Computed values

BiSbTe3 (space group P2/m, no. 10), point defect Sn_Te, ordered-alloy host, defect on the 2n position with 1 Sb and 2 Bi neighbours (mean distance 3.04 Å), pure elements as chemical-potential references, Δμ = 0 / DFT-HSE06 (remark: an unsure finite-size correction; not checked against measurements) / formation energy (EF = Eg/2): 1.08 eV / equilibrium charge state for a mid-gap Fermi level: -2 e / defect formation energy at the valence band maximum (q = +2): 0.95 eV / defect formation energy at the valence band maximum (q = 0): 1.28 eV / defect formation energy at the valence band maximum (q = -2): 1.72 eV
zinc-blende CdTe (space group F-43m, no. 216), point defect B_Cd, Δμi = 0 for all elements, relative to the elemental phases / DFT-HSE06 (remark: not checked against measurements) / formation energy (EF = Eg/2): 2.93 eV / equilibrium charge state for a mid-gap Fermi level: 1 e / defect formation energy at the valence band maximum (q = +1): 2.15 eV
ordered Mg0.5Zn0.5Se (space group P-4m2, no. 115), point defect Sc_Zn, ordered alloy, chemical potentials referenced to the elemental phases / DFT-HSE06 (remark: a hybrid suits this metal reservoir poorly; not checked against measurements) / formation energy (EF = Eg/2): -1.85 eV / equilibrium charge state for a mid-gap Fermi level: 1 e / defect formation energy at the valence band maximum (q = +1): -3.32 eV / defect formation energy at the valence band maximum (q = 0): -0.53 eV
ordered Ga0.25Al0.75P (space group P-43m, no. 215), point defect Co_i, ordered alloy, chemical potentials referenced to the elemental phases / r2SCAN with HSE06 band edges (remark: a lower state may be missing; not checked against measurements) / formation energy (EF = Eg/2): 1.48 eV / equilibrium charge state for a mid-gap Fermi level: 1 e
ordered Mg0.25Zn0.75Se (space group P-43m, no. 215), point defect Pd_i, ordered alloy, chemical potentials referenced to the elemental phases / DFT-HSE06 (remark: a lower state may be missing; a hybrid suits this metal reservoir poorly; not checked against measurements) / formation energy (EF = Eg/2): 0.96 eV / equilibrium charge state for a mid-gap Fermi level: 0.00 e / defect formation energy at the valence band maximum (q = +2): 0.11 eV / defect formation energy at the valence band maximum (q = +1): 0.16 eV / defect formation energy at the valence band maximum (q = 0): 0.96 eV
rhombohedral LaAlO3 (space group R-3c), interstitial Co, with the pure elements as reservoirs / rev-vdW-DF2 with HSE06 band edges (remark: a lower state may be missing; not checked against measurements) / formation energy (EF = Eg/2): 4.25 eV / equilibrium charge state for a mid-gap Fermi level: 1 e
rock-salt PbSe (space group Fm-3m), interstitial Au, with the pure elements as reservoirs / rev-vdW-DF2 with HSE06 band edges (remark: a lower state may be missing; not checked against measurements) / formation energy (EF = Eg/2): 1.45 eV / equilibrium charge state for a mid-gap Fermi level: 1 e
Al4Sb3As (space group P-43m), Ge on As's site, an ordered alloy, with the pure elements as reservoirs / DFT-HSE06 (remark: not checked against measurements) / formation energy (EF = Eg/2): 1.30 eV / equilibrium charge state for a mid-gap Fermi level: -1 e / defect formation energy at the valence band maximum (q = -1): 2.02 eV
monoclinic As2Se3 (space group P21/c), Cd on As's site, on the 4e site with 3 Se neighbours at a mean 2.42 Å, with the pure elements as reservoirs / r2SCAN+rVV10 with HSE06 band edges (remark: not checked against measurements) / formation energy (EF = Eg/2): -0.17 eV / equilibrium charge state for a mid-gap Fermi level: -1 e
Al7BN8 (space group Cm, no. 8), point defect Ni_B, ordered alloy, chemical potentials referenced to the elemental phases / DFT-HSE06 (remark: a hybrid suits this metal reservoir poorly; not checked against measurements) / formation energy (EF = Eg/2): 0.82 eV / equilibrium charge state for a mid-gap Fermi level: -1 e / defect formation energy at the valence band maximum (q = 0): 1.74 eV / defect formation energy at the valence band maximum (q = -1): 3.34 eV / defect formation energy at the valence band maximum (q = -2): 7.51 eV
rhombohedral Bi2Te3 (space group R-3m, no. 166), point defect In_Bi, Δμi = 0 for all elements, relative to the elemental phases / DFT-HSE06 (remark: not checked against measurements) / formation energy (EF = Eg/2): -0.15 eV / equilibrium charge state for a mid-gap Fermi level: 0.00 e / defect formation energy at the valence band maximum (q = 0): -0.15 eV / defect formation energy at the valence band maximum (q = -1): 0.68 eV / defect formation energy at the valence band maximum (q = -2): 1.54 eV
ZrSiO4 (space group I41/amd), Sr on Zr's site, with the pure elements as reservoirs / r2SCAN with HSE06 band edges (remark: not checked against measurements) / formation energy (EF = Eg/2): 4.64 eV / equilibrium charge state for a mid-gap Fermi level: -2 e
α-Bi2Se3, point defect Ta_i, Δμi = 0 for all elements, relative to the elemental phases / rev-vdW-DF2 with HSE06 band edges (remark: a lower state may be missing; an unsure finite-size correction; not checked against measurements) / formation energy (EF = Eg/2): 0.02 eV / equilibrium charge state for a mid-gap Fermi level: 5 e
ordered AlSb0.125As0.875 (space group F-43m, no. 216), point defect B_i, ordered alloy, chemical potentials referenced to the elemental phases / rev-vdW-DF2 with HSE06 band edges (remark: a lower state may be missing; not checked against measurements) / formation energy (EF = Eg/2): 3.35 eV / equilibrium charge state for a mid-gap Fermi level: 1 e
alpha-quartz GeO2 (space group P3_121, no. 152), point defect Co_Ge, Δμi = 0 for all elements, relative to the elemental phases / r2SCAN with HSE06 band edges (remark: not checked against measurements) / formation energy (EF = Eg/2): 3.31 eV / equilibrium charge state for a mid-gap Fermi level: 0.00 e
InAl3As4 (space group P-43m), Bi on As's site, an ordered alloy, with the pure elements as reservoirs / DFT-HSE06 (remark: not checked against measurements) / formation energy (EF = Eg/2): 1.42 eV / equilibrium charge state for a mid-gap Fermi level: 0.00 e / defect formation energy at the valence band maximum (q = 0): 1.42 eV
ZnTe (space group F-43m, no. 216), point defect K_i, Δμi = 0 for all elements, relative to the elemental phases / r2SCAN+rVV10 with HSE06 band edges (remark: a lower state may be missing; not checked against measurements) / formation energy (EF = Eg/2): 0.78 eV / equilibrium charge state for a mid-gap Fermi level: 1 e
ordered GeSe0.25S0.75 (space group P-1, no. 2), point defect O_i, ordered alloy, chemical potentials referenced to the elemental phases / rev-vdW-DF2 with HSE06 band edges (remark: a lower state may be missing; not checked against measurements) / formation energy (EF = Eg/2): -1.18 eV / equilibrium charge state for a mid-gap Fermi level: 0.00 e
ordered ZnSe0.25S0.75 (space group P-43m, no. 215), point defect Ta_Zn, ordered alloy, chemical potentials referenced to the elemental phases / r2SCAN with HSE06 band edges (remark: not checked against measurements) / formation energy (EF = Eg/2): 2.09 eV / equilibrium charge state for a mid-gap Fermi level: 1 e
ordered In0.5Al0.5P (space group P-4m2, no. 115), point defect Mg_In, Δμi = 0 for all elements, relative to the elemental phases / DFT-HSE06 (remark: not checked against measurements) / formation energy (EF = Eg/2): -0.34 eV / equilibrium charge state for a mid-gap Fermi level: -1 e / defect formation energy at the valence band maximum (q = 0): 0.59 eV / defect formation energy at the valence band maximum (q = -1): 0.79 eV
alpha-As2Te3 (space group C2/m), interstitial Pd, with the pure elements as reservoirs / r2SCAN+rVV10 with HSE06 band edges (remark: a lower state may be missing; not checked against measurements) / formation energy (EF = Eg/2): 0.09 eV / equilibrium charge state for a mid-gap Fermi level: 0.00 e
luzonite Ga0.75Al0.25As, point defect Co_Ga, ordered alloy, chemical potentials referenced to the elemental phases / r2SCAN with HSE06 band edges (remark: not checked against measurements) / formation energy (EF = Eg/2): 1.39 eV / equilibrium charge state for a mid-gap Fermi level: -1 e
ordered AlSb0.5As0.5 (space group P-4m2, no. 115), point defect Ru_i, ordered alloy, chemical potentials referenced to the elemental phases / rev-vdW-DF2 with HSE06 band edges (remark: a lower state may be missing; not checked against measurements) / formation energy (EF = Eg/2): 1.86 eV / equilibrium charge state for a mid-gap Fermi level: 1 e
orthorhombic PbZrO3, point defect Nb_Pb, Wyckoff 4h site, 8 O neighbours at 2.73 Å on average, chemical potentials of the pure elements / r2SCAN with HSE06 band edges (remark: not checked against measurements) / formation energy (EF = Eg/2): -2.66 eV / equilibrium charge state for a mid-gap Fermi level: 3 e